DFT results

Within SOGGA, the (100) surface plane of CoPd3Ni4 intermetallic (I4/mmm) (9.2 Å thick film) is found to have a work function Φ of 4.94 eV. Within r2SCAN, a neutral cobalt-site vacancy in YCoSb2 (yttrium cobalt antimonide) (P4/nmm) (pure-element reservoirs, 32-atom supercell) (remark: doubtful) is found to have a defect formation enthalpy ΔH_f of -0.27 eV. Substitutional sulfur on the selenium site (5-fold site) in BaBiSe3 (barium bismuth selenide) (P-1) (1 out of 18) was studied in r2SCAN, where its ΔE_sub equals -0.09 eV. Within r2SCAN+D3(BJ), Sn4GeS4Se6 (Cm) is found to have a m_e* of 0.42 m₀.